Q: What does DFT-PBEsol give for Zr3Ti3CoSe2 in P-62m?
A: The formation energy from the elements is -0.8 eV/atom.

Q: What does DFT-r2SCAN give for a CoGeZr(001) slab in P4/nmm, tetragonal (19.2 Å thick) (remark: doubtful: it includes the strain energy of another functional's geometry)?
A: The surface formation energy is 1.4 J/m2.

Task: estimate the DFT-r2SCAN result for AgBiCuK4Sb in Cm, monoclinic.
Answer: volumetric mass density 4.008 g/cc, mean nearest-neighbour distance 3.074 Å, lattice parameter a 8.184 Å, b lattice parameter 10.59 Å, unit cell dimension c 6.297 Å and lattice parameter β (conventional cell) 91.81 deg

Task: estimate the DFT-PBEsol result for AgInSn3 in C2/m, monoclinic.
Answer: lowest optical-branch frequency at the BZ center (negative for an imaginary mode) 33.70 cm⁻¹